Computed values

## TiCdN₂ in No. 33
r²SCAN results
remark: doubtful: two programs disagree under PBEsol
mean electron mass: 1.71 electron masses

## Co₃AlSc₂ in No. 166, lattice fixed to that of Sc₂FeCo₃
SevenNet-l3i5 (machine-learned potential) results
elastic constant C44: 32.14 GPa
Poisson's ratio (Hill average): 0.386
longitudinal speed of sound in a polycrystal: 5.915 km/s
transverse speed of sound in a polycrystal: 2.550 km/s
elastic Debye temperature: 358.7 K

## SnNbPt2Se8 in P2/m
rVV10 results
bulk modulus: 40 GPa

## lithium niobite (NbLiO₂), under uniaxial strain of -3.6% in the [11-20] direction, other dimensions fixed
HSE06 results
mean distance to the nearest neighbour: 2.068 Å
shortest distance from O to its first shell of neighbours: 2.059 Å
longest distance from O to its first shell of neighbours: 2.126 Å

## TiHgCu₂S₄ in No. 121, ε_[100] = +0.75%, uniaxial
PBEsol results
remark: doubtful
hole mass (harmonic mean over directions): 0.832 m_e

## BiNO₂F₆ in No. 65
rev-vdW-DF2 results
calculated smallest direct gap: 2.611 eV

## Pb5MgSe3Te3 in P3m1
MACE-MPA-0 (machine-learned potential) results
elastic constant C44: 30.98 GPa
Poisson's ratio (Hill average): 0.302
longitudinal speed of sound in a polycrystal: 3.033 km/s
transverse speed of sound in a polycrystal: 1.614 km/s
elastic Debye temperature: 170.8 K

## Re₂Ba₆N₆O in No. 148, ε_biax = +1.6% in the (0001) plane, all other strains zero
PBEsol results
mean distance to the nearest neighbour: 2.233 Å
shortest distance from N to its first shell of neighbours: 1.813 Å
longest distance from N to its first shell of neighbours: 1.813 Å

## InCo₂MnN in No. 123
MS-B86bl results
net moment: 0.96 μB per atom

## Lu₂AsO₂ in No. 139
PBEsol results
lowest optical phonon at the zone centre (negative if imaginary): 62.51 cm⁻¹

## normal spinel Al₂MgO₄, -0.5% isotropic strain within the (110) plane
r²SCAN results
energy relative to the unstrained cell: 0.709 meV/atom
mean in-plane stress, positive in tension: -2.144 GPa

## Rh₄MoAl₅ in No. 123, lattice fixed to that of Ti₅MoRh₄
r²SCAN results
net moment: 0.14 μB per atom

## CsNaGeF6 in P312
PBEsol results
energy of formation: -2.76 eV per atom

## AuSbO2 in C2/m
SevenNet-l3i5 (machine-learned potential) results
shear modulus (Hill average): 15.87 GPa
Young's modulus (Hill average): 41.44 GPa
highest zone-centre vibration of the computed cell: 606.9 cm⁻¹
Poisson's ratio (Hill average): 0.305
longitudinal speed of sound in a polycrystal: 2.636 km/s
transverse speed of sound in a polycrystal: 1.396 km/s

## SnBa₂As₂ in No. 71
HSE06 results
remark: doubtful: it includes the strain energy of another functional's geometry
energy of formation: -0.94 eV per atom

## Al₄GaN₂As₃ in No. 119
PBEsol+D3(BJ) results
remark: doubtful
hole mass (harmonic mean over directions): 0.423 m_e

## Cu₂MgSiS₂Se₂ in No. 5
r²SCAN results
energy of formation: -0.75 eV per atom

## Ni₃S₂ in No. 63
SOGGA results
density of states within about 0.2 eV of the Fermi level: 0.755 states/eV per atom

## NOCl in No. 62, 4 GPa
HSE06+D3 results
volume: 15.5 Å³ per atom

## SnInCu₂ in No. 65
PBEsol results
energy of formation: 0.15 eV per atom

## CaCu2SiSe3Te in Cm, Cm order with 44% unlike pairs
PET-MAD-S 1.6 (machine-learned potential) results
remark: doubtful
energy of formation: -0.72 eV per atom

## SnPb₅Se₆ in No. 164, +1% isotropic strain within the (11-20) plane
HSE06 results
strain normal to the (11-20) plane: -0.708 %

## SiP₂O₆F₂ in No. 147, +0.75% isotropic strain within the (0001) plane
HSE06+D3 results
volume: 11.7 Å³ per atom

## ZrTiSe3Te in Cm, -3% biaxial strain in the (100) plane, other dimensions held
r²SCAN+rVV10 results
density of states within about 0.2 eV of the Fermi level: 0.210 states/eV per atom
energy relative to the unstrained cell: 19.41 meV/atom
mean in-plane stress, positive in tension: -4.127 GPa